DFT results

K2BaBiH (P2/m, No. 10), cesium incorporated on the barium sublattice, 1 out of 6
functional: HSE06 hybrid DFT
theoretical widest band gap in the vicinity of the Fermi level: 1.098 eV
theoretical E_LUMO − E_HOMO: 0.000 eV

YAlGeO5 (Pbam, No. 55)
functional: r2SCAN0
theoretical widest band gap in the vicinity of the Fermi level: 7.318 eV
theoretical E_LUMO − E_HOMO: 7.318 eV

SrCaMo2O8 (I-4m2, No. 119), tungsten incorporated on the molybdenum sublattice (site 1 of 2), 1 out of 8
functional: RS-DDH
theoretical widest band gap in the vicinity of the Fermi level: 6.944 eV
theoretical E_LUMO − E_HOMO: 6.944 eV

beta-As2Te3 (R-3m, No. 166), calcium incorporated on the tellurium sublattice (6-fold site), 1 out of 21
functional: HSE06+D3(BJ)
theoretical widest band gap in the vicinity of the Fermi level: 0.804 eV
theoretical E_LUMO − E_HOMO: 0.804 eV
measured: undoped As2Te3 (monoclinic, C2/m): band gap = 1.0 eV (0 K)

4H-SiC (P63mc), Ge substituting for Si (site 2 of 2), 1 in 16
functional: HSE06 hybrid DFT
theoretical widest band gap in the vicinity of the Fermi level: 3.126 eV
theoretical E_LUMO − E_HOMO: 3.126 eV
measured: undoped SiC (4H, P63mc): band gap = 3.26 eV (indirect)

TlCrC2O6 (R-3, No. 148), neutral missing oxygen atom, periodic cell with 30 atoms
functional: vdW-DF-C09
theoretical widest band gap in the vicinity of the Fermi level: 1.436 eV
theoretical E_LUMO − E_HOMO: 1.436 eV

ilmenite-type NiTiO3, bismuth incorporated on the titanium sublattice, 1 out of 8
functional: HSE06 hybrid DFT
remark: not the ground state
theoretical widest band gap in the vicinity of the Fermi level: 1.615 eV
theoretical E_LUMO − E_HOMO: 1.170 eV
net spin magnetization integrated over the cell: 15 Bohr magnetons
largest atomic spin magnetic moment: 1.711 Bohr magnetons

Ga4Al2P5As (P3m1, No. 156), tin incorporated on the aluminum sublattice (next to 3 As and 1 P), 1 out of 6
functional: TPSS
theoretical widest band gap in the vicinity of the Fermi level: 1.323 eV
theoretical E_LUMO − E_HOMO: 0.000 eV

rutile SnO2 (P42/mnm)
functional: rev-vdW-DF2
theoretical widest band gap in the vicinity of the Fermi level: 1.038 eV
theoretical E_LUMO − E_HOMO: 1.038 eV
measured: band gap = 3.5 eV (rutile)

SrGeN2 (P21/c, No. 14), neutral germanium interstitial, periodic cell with 32 atoms
functional: HSE06 hybrid DFT
theoretical widest band gap in the vicinity of the Fermi level: 2.816 eV
theoretical E_LUMO − E_HOMO: 2.816 eV

Sc2O2ClBr, Se substituting for Br in a sheet, 1 in 4
functional: HSE06 hybrid DFT
theoretical widest band gap in the vicinity of the Fermi level: 2.255 eV
theoretical E_LUMO − E_HOMO: 1.471 eV
net spin magnetization integrated over the cell: 1 Bohr magnetons
largest atomic spin magnetic moment: 0.662 Bohr magnetons

PbTi3O7 (P21/m, No. 11)
functional: DFT (PBEsol)
theoretical widest band gap in the vicinity of the Fermi level: 1.987 eV
theoretical E_LUMO − E_HOMO: 1.987 eV